Relaxed structures from a DFT study of a Ge dangling bond (backed by two Si and one Ge) near the interface of SiO2 on relaxed Si0.5Ge0.5(001)

They can include metastable forms and reference structures, such as a clean host or a free molecule. Learned potentials proposed many of the starting structures, and made any amorphous part.

A reaction's end (FGe47H4O72Si89, net moment 1 μB), relaxed in r2SCAN:
213
Lattice="11.1006 0 0 0 11.1006 0 0.0499 0.6202 30.3851" pbc="T T T"
O 10.441 5.541 0.123
O 10.95 0.364 0.328
O 5.367 9.187 0.414
O 3.53 10.965 0.445
Ge 6.641 1.16 0.526
Ge 1.683 7.326 0.482
Si 4.697 4.784 0.704
Si 6.617 6.302 0.738
Si 0.958 1.474 0.803
Si 9.926 10.276 0.813
Si 9.524 4.451 0.904
Si 5.852 8.303 1.713
Si 2.709 0.327 1.824
Ge 5.628 2.933 1.919
Si 2.852 5.743 1.878
Ge 0.107 8.569 1.929
Si 8.231 0.165 2.051
Ge 10.975 3.04 2.11
Si 8.196 5.651 2.322
Ge 4.234 7.185 3.231
Ge 4.126 1.592 3.291
Si 1.458 4.385 3.308
Si 6.979 9.743 3.303
Si 1.534 9.9 3.301
Ge 9.732 7.178 3.351
Ge 9.597 1.575 3.461
Si 6.937 4.17 3.55
Ge 5.533 11.183 4.644
Ge 0.039 0.128 4.697
Si 2.788 2.995 4.708
Ge 0.036 5.72 4.719
Ge 5.512 5.681 4.737
Si 2.86 8.536 4.699
Si 8.372 8.526 4.766
Si 8.326 2.923 4.927
Ge 1.434 1.568 6.095
Si 4.116 4.336 6.142
Ge 1.464 7.129 6.094
Ge 6.996 7.08 6.106
Si 4.163 9.883 6.117
Si 9.73 9.887 6.132
Ge 6.932 1.46 6.155
Si 9.738 4.351 6.157
Ge 0.043 2.974 7.518
Ge 5.548 2.953 7.507
Si 2.768 5.697 7.513
Si 8.349 5.69 7.52
Ge 0.042 8.525 7.513
Ge 5.587 8.525 7.49
Si 2.794 11.245 7.491
Si 8.349 11.21 7.526
Ge 9.713 1.546 8.888
Ge 4.137 1.551 8.908
Si 1.43 4.337 8.913
Si 6.99 4.312 8.892
Ge 4.158 7.106 8.872
Ge 9.703 7.107 8.902
Si 1.45 9.889 8.904
Si 6.987 9.87 8.906
Si 2.796 2.983 10.287
Si 8.363 2.956 10.272
Ge 5.564 5.686 10.263
Ge 11.101 5.671 10.294
Si 2.81 8.509 10.276
Si 8.328 8.515 10.282
Ge 0.036 11.247 10.297
Ge 5.584 11.248 10.291
Si 9.694 9.873 11.641
Ge 1.451 1.591 11.697
Ge 7.011 1.577 11.691
Si 4.154 4.34 11.668
Si 9.697 4.3 11.687
Ge 1.444 7.074 11.662
Ge 6.965 7.101 11.672
Si 4.174 9.871 11.657
Si 8.313 5.662 13.034
Ge 11.082 8.479 12.991
Si 2.842 11.252 13.023
Ge 0.034 3 13.119
Ge 5.61 3.049 13.058
Si 2.779 5.648 13.082
Ge 5.539 8.502 13.082
Si 8.38 11.242 13.056
Si 1.392 9.892 14.284
Ge 4.25 1.567 14.41
Ge 9.724 6.992 14.401
Si 7.044 9.83 14.403
Ge 9.704 1.577 14.484
Si 6.933 4.451 14.523
Ge 4.075 7.093 14.476
Si 1.459 4.32 14.567
Si 2.622 8.52 15.737
Si 8.323 3.043 15.813
Si 8.403 8.448 15.753
Ge 0.074 11.217 15.792
Ge 5.75 11.253 15.787
Si 2.829 2.854 15.882
Ge 0.062 5.743 15.97
Ge 5.505 5.845 15.979
Ge 3.762 10.295 16.807
Si 2.009 0.852 16.977
Si 10.178 9.403 16.967
Si 0.83 7.762 17.105
Si 7.138 1.565 17.162
Si 4.216 4.236 17.236
Ge 9.818 4.17 17.337
Si 6.971 7.319 17.256
H 10.804 3.096 17.819
O 8.358 0.914 18.081
O 7.621 6.203 18.24
O 6.472 8.524 18.276
Si 5.495 2.634 18.41
O 3.205 4.922 18.363
F 3.945 7.429 18.35
H 4.076 8.346 18.476
O 9.747 9.816 18.512
O 1.831 0.714 18.638
O 4.286 1.605 18.83
O 1.033 7.663 18.753
Si 8.793 5.47 19.075
Si 8.892 10.996 19.216
Si 2.859 1.54 19.584
Si 2.304 4.526 19.642
O 0.843 5.188 19.553
O 9.817 6.619 19.613
O 2.111 2.949 19.73
O 6.191 3.096 19.802
Si 0.317 6.693 19.832
Si 6.56 9.097 19.787
O 7.561 10.359 19.904
O 9.849 0.662 20.295
O 5.05 9.533 20.255
O 8.104 4.779 20.379
O 7.068 7.961 20.844
Si 6.668 4.203 20.861
O 5.535 5.355 20.906
O 2.952 4.977 21.042
O 3.189 0.985 21.051
O 3.868 7.39 21.194
O 0.663 7.159 21.335
Si 4.169 5.858 21.591
Si 4.311 8.889 21.571
Si 10.415 11.398 21.777
O 3.018 9.715 22.044
O 9.932 9.876 22.001
O 0.917 11.415 22.033
Si 2.512 11.246 22.242
O 6.817 3.468 22.281
Si 6.844 7.955 22.454
O 5.456 8.77 22.734
O 9.741 1.27 22.865
Si 0.544 6.901 22.921
O 6.792 6.451 23.028
O 4.181 5.7 23.203
O 8.037 8.642 23.246
O 11.002 5.46 23.265
Si 9.557 9.1 23.356
O 1.976 7.038 23.635
O 10.65 7.963 23.596
O 3.048 0.639 23.684
Si 6.501 3.052 23.805
O 5.095 2.282 23.935
Si 9.218 1.971 24.219
O 9.706 3.484 24.172
O 7.607 1.977 24.281
Si 3.205 6.292 24.356
Si 10.071 4.995 24.502
Si 7.135 5.925 24.529
O 9.563 10.04 24.634
Si 3.997 1.418 24.744
O 6.546 4.42 24.692
O 8.739 5.893 24.662
O 2.719 5.061 25.263
O 3.961 7.381 25.273
O 3.065 2.469 25.532
O 9.775 1.283 25.576
O 6.528 6.978 25.608
O 4.682 11.53 25.844
O 10.869 5.083 25.896
Si 10.13 10.838 25.877
O 0.634 10.652 26.014
Si 3.138 3.889 26.279
Si 5.182 7.567 26.319
O 5.237 9.126 26.762
O 4.59 4.158 26.934
Si 4.485 10.526 27.115
O 9.45 10.246 27.225
O 2.892 10.293 27.301
Si 1.42 10.91 27.412
O 2.135 3.865 27.518
Si 10.6 5.036 27.48
O 1.348 1.385 27.703
O 4.946 6.676 27.651
O 9.096 5.55 27.813
O 10.789 3.52 28.063
Si 5.145 5.128 28.099
O 0.563 6.05 28.177
Si 1.16 2.863 28.295
O 6.694 4.697 28.255
O 5.004 11.136 28.541
Si 10.138 9.694 28.581
O 0.603 10.155 28.589
O 10.186 8.097 28.746
Si 7.966 5.389 28.956
Si 0.158 7.045 29.393
O 4.398 4.962 29.527
O 7.437 6.788 29.631
H 7.413 2.294 29.674
O 9.313 10.32 29.816
O 1.569 2.844 29.85
O 8.578 4.435 30.135
Si 5.046 11.261 30.181
H 2.764 8.947 30.351

A reaction's end (FGe47H4O72Si89, net moment 1 μB), relaxed in r2SCAN:
213
Lattice="11.1006 0 0 0 11.1006 0 0.0499 0.6202 30.3851" pbc="T T T"
O 10.464 5.528 0.126
O 10.964 0.369 0.325
O 5.382 9.192 0.405
O 3.542 10.966 0.447
Ge 6.651 1.165 0.52
Ge 1.695 7.33 0.48
Si 4.706 4.787 0.704
Si 6.627 6.308 0.736
Si 0.974 1.478 0.798
Si 9.939 10.283 0.813
Si 9.533 4.449 0.905
Si 5.862 8.311 1.706
Si 2.722 0.331 1.823
Ge 5.642 2.938 1.916
Si 2.862 5.749 1.877
Ge 0.121 8.575 1.927
Si 8.242 0.172 2.048
Ge 10.986 3.041 2.107
Si 8.209 5.658 2.319
Ge 4.244 7.193 3.227
Ge 4.139 1.598 3.289
Si 1.468 4.39 3.304
Ge 9.745 7.185 3.348
Si 6.99 9.749 3.297
Si 1.547 9.905 3.301
Ge 9.609 1.579 3.459
Si 6.95 4.176 3.547
Ge 5.546 11.189 4.641
Ge 0.051 0.134 4.694
Si 2.801 3.003 4.704
Ge 0.047 5.726 4.716
Ge 5.524 5.688 4.732
Si 2.874 8.542 4.699
Si 8.384 8.534 4.762
Si 8.34 2.93 4.925
Ge 1.447 1.574 6.089
Si 4.128 4.346 6.136
Ge 1.475 7.136 6.091
Ge 7.007 7.087 6.101
Si 4.179 9.892 6.117
Si 9.742 9.894 6.128
Ge 6.945 1.467 6.153
Si 9.75 4.358 6.155
Si 2.806 0.154 7.487
Ge 0.058 2.98 7.514
Ge 5.561 2.964 7.501
Si 2.781 5.705 7.511
Si 8.36 5.699 7.515
Ge 0.054 8.534 7.509
Ge 5.605 8.534 7.489
Si 8.364 11.217 7.524
Ge 4.148 1.563 8.902
Ge 9.727 1.555 8.887
Si 1.444 4.342 8.91
Si 7 4.323 8.887
Ge 4.168 7.121 8.867
Ge 9.714 7.117 8.896
Si 1.46 9.9 8.899
Si 7.008 9.877 8.907
Si 2.812 2.991 10.289
Si 8.375 2.967 10.267
Ge 5.575 5.702 10.255
Ge 11.111 5.679 10.282
Si 2.818 8.523 10.273
Si 8.352 8.524 10.289
Ge 0.051 11.256 10.301
Ge 5.598 11.259 10.278
Ge 1.451 7.081 11.648
Si 4.187 9.889 11.646
Ge 1.458 1.601 11.705
Ge 7.022 1.584 11.678
Si 9.71 4.314 11.678
Si 4.167 4.361 11.661
Ge 6.975 7.113 11.668
Si 9.72 9.884 11.657
Ge 5.625 3.066 13.036
Si 8.327 5.676 13.025
Ge 11.117 8.472 13.019
Si 2.874 11.264 13.037
Ge 0.041 3.017 13.12
Si 2.78 5.665 13.075
Ge 5.549 8.524 13.07
Si 8.385 11.248 13.054
Si 1.416 9.911 14.277
Ge 4.276 1.615 14.4
Ge 9.712 7.005 14.416
Ge 4.069 7.128 14.444
Si 7.033 9.857 14.405
Ge 9.709 1.586 14.471
Si 6.956 4.449 14.503
Si 1.457 4.349 14.566
Si 8.329 3.045 15.819
Si 8.377 8.466 15.761
Ge 0.087 11.218 15.77
Ge 5.735 11.284 15.781
Si 2.835 2.892 15.871
Ge 5.517 5.84 15.94
Ge 0.049 5.756 15.982
Si 2.936 8.252 16.257
Si 2.001 0.892 16.949
Si 10.163 9.428 16.948
Ge 3.769 10.367 16.852
Si 0.784 7.786 17.124
Si 7.13 1.573 17.163
Si 4.225 4.263 17.244
Ge 9.817 4.173 17.345
Si 6.943 7.317 17.262
F 3.691 7.427 17.481
H 10.808 3.102 17.823
O 8.35 0.927 18.085
O 7.619 6.197 18.226
O 6.394 8.478 18.298
H 4.021 10.133 18.34
Si 5.485 2.648 18.408
O 3.253 4.928 18.422
O 9.763 9.842 18.495
O 1.793 0.762 18.603
O 4.249 1.654 18.822
O 0.959 7.696 18.778
Si 8.774 5.463 19.081
Si 8.884 10.997 19.21
O 0.848 5.208 19.535
Si 2.824 1.554 19.576
O 9.79 6.602 19.645
Si 2.3 4.534 19.665
O 2.079 2.961 19.757
O 6.169 3.09 19.811
Si 0.29 6.695 19.85
Si 6.532 9.085 19.794
O 7.562 10.327 19.869
O 9.828 0.654 20.306
O 5.08 9.591 20.337
O 8.078 4.769 20.376
Si 6.647 4.196 20.87
O 5.511 5.346 20.917
O 7.047 7.949 20.851
O 3.148 0.951 21.024
O 2.921 4.975 21.082
O 3.849 7.391 21.087
O 0.647 7.14 21.354
Si 4.145 5.881 21.576
Si 4.285 8.871 21.562
Si 10.39 11.378 21.786
O 2.99 9.688 22.05
O 9.909 9.854 22.005
O 0.891 11.397 22.046
Si 2.489 11.223 22.232
O 6.811 3.456 22.284
Si 6.816 7.928 22.459
O 5.39 8.667 22.756
O 9.709 1.242 22.878
Si 0.507 6.883 22.937
O 6.838 6.418 23.018
O 4.174 5.794 23.193
O 10.987 5.432 23.276
O 7.974 8.677 23.255
Si 9.511 9.085 23.357
O 10.57 7.916 23.59
O 3.035 0.629 23.669
O 1.929 7.05 23.669
Si 6.485 3.04 23.806
O 5.079 2.266 23.919
Si 9.199 1.949 24.232
O 9.707 3.455 24.188
O 7.589 1.971 24.298
Si 3.184 6.321 24.363
Si 10.063 4.967 24.519
Si 7.126 5.904 24.532
O 9.558 10.015 24.642
Si 3.982 1.405 24.731
O 6.512 4.408 24.691
O 8.725 5.852 24.707
O 2.738 5.052 25.241
O 3.92 7.4 25.307
O 3.061 2.462 25.525
O 9.754 1.259 25.589
O 6.498 6.971 25.586
O 4.67 11.519 25.832
O 10.878 5.063 25.904
Si 10.121 10.816 25.883
O 0.627 10.643 26.019
Si 3.141 3.884 26.267
Si 5.168 7.568 26.321
O 5.24 9.125 26.77
O 4.587 4.151 26.939
Si 4.482 10.524 27.111
O 9.445 10.223 27.231
O 2.889 10.289 27.306
Si 1.417 10.905 27.414
O 2.129 3.864 27.5
Si 10.608 5.032 27.488
O 1.346 1.381 27.703
O 4.95 6.673 27.653
O 9.105 5.55 27.818
O 10.794 3.521 28.084
Si 5.147 5.124 28.098
O 0.571 6.054 28.174
Si 1.167 2.861 28.293
O 6.699 4.698 28.252
O 5.004 11.144 28.534
Si 10.139 9.686 28.59
O 0.603 10.15 28.593
O 10.187 8.091 28.766
Si 7.971 5.389 28.956
Si 0.169 7.042 29.396
O 4.406 4.96 29.53
O 7.443 6.79 29.629
H 7.424 2.299 29.669
O 1.591 2.842 29.845
O 9.318 10.323 29.822
O 8.58 4.439 30.138
Si 5.055 11.266 30.173
H 2.774 8.95 30.345

A reaction's end (FGe47H4O72Si89, net moment 1 μB), relaxed in r2SCAN:
213
Lattice="11.1006 0 0 0 11.1006 0 0.0499 0.6202 30.3851" pbc="T T T"
O 10.433 5.558 0.12
O 10.964 0.381 0.321
O 5.381 9.195 0.396
O 3.539 10.966 0.446
Ge 6.644 1.172 0.517
Ge 1.683 7.337 0.476
Si 4.699 4.792 0.698
Si 6.622 6.309 0.73
Si 0.976 1.485 0.801
Si 9.937 10.294 0.806
Si 9.527 4.462 0.905
Si 5.858 8.314 1.699
Si 2.719 0.331 1.823
Ge 5.633 2.943 1.913
Si 2.854 5.755 1.87
Ge 0.112 8.583 1.924
Si 8.237 0.179 2.041
Ge 10.984 3.052 2.101
Si 8.199 5.663 2.32
Ge 4.236 7.199 3.219
Ge 4.131 1.603 3.287
Si 1.461 4.399 3.301
Ge 9.734 7.192 3.345
Si 6.983 9.756 3.291
Si 1.538 9.91 3.3
Ge 9.601 1.589 3.45
Si 6.938 4.182 3.545
Ge 5.537 11.193 4.637
Ge 0.039 0.141 4.687
Si 2.79 3.009 4.701
Ge 0.037 5.733 4.712
Ge 5.511 5.694 4.727
Si 2.865 8.546 4.693
Si 8.373 8.54 4.759
Si 8.33 2.935 4.919
Ge 6.935 1.473 6.148
Ge 1.433 1.581 6.084
Si 4.116 4.353 6.133
Si 9.738 4.363 6.15
Ge 1.465 7.143 6.086
Ge 6.993 7.093 6.096
Si 4.166 9.895 6.111
Si 9.73 9.902 6.123
Si 2.79 0.157 7.479
Ge 0.043 2.985 7.511
Ge 5.548 2.969 7.495
Si 2.768 5.712 7.506
Si 8.345 5.703 7.508
Ge 0.042 8.541 7.502
Ge 5.589 8.537 7.486
Si 8.351 11.223 7.521
Ge 4.132 1.566 8.889
Ge 9.713 1.56 8.886
Si 1.43 4.35 8.902
Si 6.986 4.328 8.883
Ge 4.153 7.124 8.868
Ge 9.699 7.122 8.886
Si 1.445 9.907 8.896
Si 6.992 9.883 8.901
Si 2.796 2.994 10.275
Si 8.358 2.972 10.264
Ge 5.559 5.701 10.257
Ge 11.094 5.686 10.273
Si 2.803 8.532 10.271
Si 8.334 8.527 10.278
Ge 0.033 11.258 10.3
Ge 5.579 11.266 10.269
Ge 1.433 7.089 11.64
Si 4.173 9.898 11.644
Ge 1.447 1.608 11.693
Ge 6.999 1.589 11.672
Si 4.153 4.348 11.658
Si 9.692 4.324 11.67
Ge 6.961 7.12 11.664
Si 9.696 9.882 11.652
Si 2.762 5.662 13.05
Si 8.308 5.681 13.022
Ge 11.091 8.474 13.012
Si 8.35 11.244 13.044
Si 2.862 11.281 13.029
Ge 0.022 3.02 13.102
Ge 5.611 3.06 13.052
Ge 5.539 8.535 13.067
Si 1.383 9.938 14.247
Ge 4.263 1.607 14.431
Ge 9.673 1.592 14.437
Ge 9.684 7.014 14.418
Ge 4.083 7.094 14.415
Si 7.008 9.864 14.427
Si 1.436 4.36 14.541
Si 6.944 4.455 14.513
Ge 0.043 11.232 15.725
Si 8.32 3.04 15.797
Si 8.361 8.477 15.779
Si 2.814 2.928 15.857
Ge 5.512 5.854 15.943
Ge 5.72 11.273 15.85
Ge 0.028 5.752 15.961
Si 2.884 8.209 16.174
Ge 3.644 10.357 16.792
Si 1.914 0.96 16.906
Si 10.178 9.431 16.932
Si 0.777 7.758 17.118
Si 7.143 1.595 17.185
Si 4.209 4.287 17.246
Ge 9.817 4.156 17.315
Si 6.93 7.334 17.293
H 3.624 7.5 17.291
H 10.814 3.089 17.788
O 8.369 0.952 18.098
O 7.621 6.189 18.214
Si 5.456 2.637 18.406
O 3.257 5.032 18.398
O 6.383 8.466 18.362
O 9.822 9.876 18.478
F 3.657 10.001 18.529
O 1.726 0.843 18.553
O 4.254 1.562 18.706
O 0.94 7.645 18.766
Si 8.765 5.42 19.054
Si 8.935 11.016 19.206
Si 2.852 1.515 19.515
O 0.859 5.166 19.553
O 2.235 2.981 19.728
Si 2.346 4.561 19.658
O 9.782 6.536 19.66
Si 6.589 9.092 19.85
O 6.028 3.056 19.866
Si 0.282 6.65 19.853
O 7.639 10.315 19.867
O 9.876 0.677 20.299
O 8.053 4.668 20.304
O 5.207 9.652 20.478
Si 6.621 4.166 20.866
O 5.546 5.371 20.92
O 7.118 7.945 20.893
O 3.155 0.907 20.963
O 2.948 5.03 21.073
O 3.912 7.427 21.089
O 0.639 7.13 21.346
Si 4.182 5.913 21.58
Si 4.356 8.888 21.622
Si 10.422 11.389 21.782
O 9.884 9.884 22.004
O 0.921 11.358 22.035
O 3.055 9.693 22.114
Si 2.522 11.221 22.214
O 6.817 3.455 22.289
Si 6.867 7.902 22.497
O 5.436 8.613 22.828
O 9.783 1.286 22.869
Si 0.53 6.903 22.937
O 6.898 6.382 23.033
O 4.213 5.801 23.196
O 10.994 5.467 23.302
O 8.02 8.643 23.309
Si 9.54 9.11 23.369
O 3.05 0.69 23.634
O 1.967 7.051 23.64
O 10.64 7.977 23.597
Si 6.52 3.033 23.814
O 5.102 2.289 23.95
Si 9.228 1.971 24.215
O 9.663 3.501 24.168
O 7.616 1.935 24.266
Si 3.206 6.32 24.357
Si 10.074 4.989 24.541
Si 7.165 5.898 24.56
O 9.582 10.069 24.633
Si 3.991 1.42 24.73
O 6.588 4.388 24.717
O 8.762 5.901 24.768
O 2.739 5.047 25.221
O 3.922 7.392 25.324
O 3.067 2.463 25.538
O 9.798 1.308 25.581
O 6.5 6.96 25.594
O 4.663 11.512 25.821
O 10.9 5.024 25.921
Si 10.147 10.86 25.879
O 0.651 10.669 26.022
Si 3.144 3.894 26.264
Si 5.176 7.569 26.328
O 5.253 9.128 26.768
O 4.591 4.174 26.925
Si 4.489 10.524 27.107
O 9.462 10.266 27.223
O 2.9 10.276 27.314
Si 1.436 10.913 27.422
O 2.138 3.878 27.504
Si 10.616 5.017 27.503
O 1.386 1.387 27.721
O 4.963 6.686 27.67
O 9.11 5.533 27.822
O 10.81 3.512 28.111
Si 5.149 5.131 28.098
O 0.569 6.052 28.184
Si 1.192 2.866 28.306
O 6.698 4.695 28.256
O 5.008 11.153 28.528
Si 10.144 9.705 28.578
O 0.61 10.162 28.595
O 10.188 8.106 28.735
Si 7.971 5.385 28.957
Si 0.156 7.056 29.389
O 4.402 4.957 29.526
O 7.445 6.788 29.627
H 7.415 2.307 29.665
O 9.321 10.33 29.815
O 1.616 2.85 29.858
O 8.577 4.437 30.145
Si 5.051 11.271 30.168
H 2.765 8.956 30.343

A reaction's end (FGe47H4O72Si89, net moment 1 μB), relaxed in r2SCAN:
213
Lattice="11.1006 0 0 0 11.1006 0 0.0499 0.6202 30.3851" pbc="T T T"
O 10.429 5.557 0.122
O 10.95 0.375 0.328
O 5.368 9.192 0.409
O 3.529 10.966 0.448
Ge 6.636 1.167 0.525
Ge 1.678 7.332 0.481
Si 4.694 4.796 0.703
Si 6.619 6.308 0.739
Si 0.962 1.48 0.807
Si 9.924 10.286 0.807
Si 9.524 4.459 0.907
Si 5.851 8.31 1.709
Si 2.708 0.327 1.826
Ge 5.622 2.94 1.915
Si 2.847 5.75 1.877
Ge 0.101 8.576 1.925
Si 8.228 0.171 2.047
Ge 10.975 3.047 2.109
Si 8.193 5.655 2.325
Ge 4.229 7.192 3.228
Ge 4.122 1.597 3.29
Si 1.455 4.391 3.307
Ge 9.728 7.185 3.35
Si 6.975 9.749 3.3
Si 1.528 9.902 3.301
Ge 9.593 1.581 3.457
Si 6.93 4.173 3.548
Ge 5.527 11.186 4.641
Ge 0.032 0.132 4.694
Si 2.783 2.999 4.707
Ge 0.029 5.724 4.716
Ge 5.504 5.684 4.735
Si 2.853 8.538 4.697
Si 8.365 8.53 4.764
Si 8.319 2.925 4.924
Ge 1.427 1.57 6.091
Si 4.108 4.34 6.141
Ge 1.457 7.131 6.092
Ge 6.987 7.083 6.103
Si 4.156 9.886 6.114
Si 9.723 9.89 6.13
Ge 6.926 1.462 6.153
Si 9.73 4.354 6.153
Ge 0.033 2.975 7.514
Ge 5.54 2.953 7.503
Si 2.758 5.698 7.513
Si 8.339 5.691 7.515
Ge 0.033 8.526 7.509
Ge 5.577 8.526 7.488
Si 2.784 11.246 7.487
Si 8.341 11.211 7.524
Ge 4.127 1.549 8.903
Ge 9.703 1.547 8.886
Si 1.421 4.335 8.91
Si 6.979 4.313 8.887
Ge 4.144 7.11 8.871
Ge 9.694 7.107 8.896
Si 1.44 9.889 8.9
Si 6.979 9.87 8.903
Si 2.785 2.978 10.283
Si 8.35 2.957 10.268
Ge 5.55 5.685 10.256
Ge 11.089 5.67 10.288
Si 2.796 8.513 10.278
Si 8.318 8.512 10.277
Ge 0.024 11.244 10.293
Ge 5.572 11.246 10.288
Si 9.682 9.87 11.637
Ge 1.442 1.582 11.693
Ge 6.997 1.576 11.686
Si 4.143 4.336 11.661
Si 9.684 4.301 11.681
Ge 1.428 7.074 11.658
Ge 6.948 7.101 11.664
Si 4.165 9.873 11.661
Si 8.293 5.662 13.022
Ge 11.065 8.475 12.993
Si 8.361 11.234 13.047
Si 2.837 11.254 13.032
Ge 5.597 3.047 13.055
Ge 11.12 2.99 13.104
Si 2.765 5.645 13.07
Ge 5.528 8.498 13.084
Si 1.391 9.879 14.282
Ge 4.239 1.582 14.426
Ge 9.681 6.998 14.396
Si 7.024 9.834 14.408
Ge 9.69 1.565 14.465
Si 1.441 4.316 14.543
Si 6.925 4.444 14.517
Ge 4.069 7.075 14.471
Si 2.611 8.489 15.74
Si 8.313 3.028 15.796
Si 8.371 8.454 15.772
Ge 0.063 11.21 15.768
Ge 5.736 11.255 15.803
Si 2.809 2.883 15.889
Ge 0.026 5.723 15.926
Ge 5.499 5.826 15.98
Ge 3.732 10.291 16.787
Si 10.183 9.396 16.95
Si 1.978 0.88 16.954
Si 0.796 7.712 17.07
Si 7.141 1.568 17.172
Ge 9.812 4.148 17.311
Si 4.2 4.25 17.272
Si 6.939 7.315 17.279
H 10.809 3.078 17.779
O 8.377 0.92 18.07
O 7.625 6.189 18.223
O 6.368 8.457 18.327
Si 5.463 2.593 18.427
O 3.255 5.057 18.395
O 9.795 9.825 18.496
O 1.774 0.814 18.604
O 0.988 7.533 18.698
O 4.302 1.48 18.777
H 3.079 9.548 18.9
Si 8.772 5.417 19.056
Si 8.922 10.993 19.199
Si 2.884 1.508 19.564
O 0.848 5.112 19.576
O 9.797 6.535 19.646
O 2.301 2.985 19.715
Si 2.358 4.566 19.662
F 2.531 9.461 19.662
Si 0.299 6.617 19.831
Si 6.56 9.089 19.814
O 7.595 10.326 19.849
O 6.072 3.043 19.862
O 9.864 0.663 20.285
O 8.063 4.682 20.318
O 5.125 9.62 20.367
Si 6.631 4.164 20.868
O 5.537 5.353 20.913
O 7.099 7.957 20.861
O 3.172 0.932 21.028
O 2.944 5.043 21.079
O 3.918 7.422 21.145
O 0.661 7.126 21.315
Si 4.189 5.902 21.603
Si 4.335 8.912 21.611
Si 10.42 11.388 21.77
O 9.891 9.881 21.989
O 0.918 11.364 22.039
O 3.093 9.723 22.225
O 6.817 3.46 22.294
Si 2.517 11.235 22.262
Si 6.869 7.926 22.471
O 5.471 8.698 22.779
O 9.763 1.282 22.851
Si 0.554 6.901 22.908
O 6.857 6.41 23.018
O 4.217 5.762 23.217
O 11.013 5.468 23.282
O 8.046 8.625 23.282
Si 9.562 9.103 23.354
O 1.99 7.052 23.613
O 10.67 7.978 23.572
O 3.007 0.735 23.681
Si 6.516 3.047 23.822
O 5.101 2.3 23.961
Si 9.231 1.975 24.205
O 9.689 3.498 24.157
O 7.619 1.958 24.276
Si 3.212 6.324 24.361
Si 10.081 4.996 24.516
Si 7.161 5.919 24.539
O 9.596 10.052 24.625
O 6.584 4.41 24.712
O 8.763 5.907 24.711
Si 3.981 1.45 24.753
O 2.716 5.083 25.253
O 3.943 7.405 25.306
O 9.802 1.299 25.563
O 3.067 2.5 25.558
O 6.519 6.981 25.588
O 4.655 11.54 25.841
O 10.886 5.049 25.909
Si 10.152 10.854 25.87
O 0.655 10.669 26.022
Si 3.137 3.926 26.285
Si 5.191 7.587 26.319
O 5.258 9.148 26.756
O 4.591 4.207 26.927
Si 4.487 10.535 27.113
O 9.463 10.265 27.215
O 2.899 10.281 27.322
Si 1.435 10.919 27.424
O 2.142 3.894 27.532
Si 10.608 5.026 27.491
O 1.386 1.396 27.716
O 4.978 6.711 27.666
O 9.103 5.54 27.819
O 10.803 3.516 28.089
Si 5.152 5.158 28.102
O 0.561 6.056 28.181
Si 1.183 2.873 28.307
O 6.695 4.703 28.264
O 5.008 11.152 28.539
Si 10.141 9.709 28.575
O 0.605 10.172 28.597
O 10.188 8.11 28.736
Si 7.971 5.39 28.961
Si 0.151 7.056 29.39
O 4.396 4.986 29.525
O 7.446 6.791 29.636
H 7.41 2.301 29.674
O 9.312 10.331 29.809
O 1.59 2.851 29.863
O 8.578 4.436 30.143
Si 5.044 11.268 30.178
H 2.76 8.954 30.353
